Compound & Space group & Theory & Remark & E_mix (ref. La2SbBr2 and La2AsBr2, both P-3m1) [meV atom⁻¹] \\
\hline
La6Sb2AsBr6 & P-31m & optB88-vdW & doubtful: it includes the strain energy of another functional's geometry & 6.308 \\